Simulation summary

## MgCr2B6 (Immm)
r2SCAN meta-GGA results
mean atomic volume: 9 A^3/atom

## YInTe2 (R-3m)
r2SCAN+rVV10 results
formation energy from the elements: -1.1 eV per atom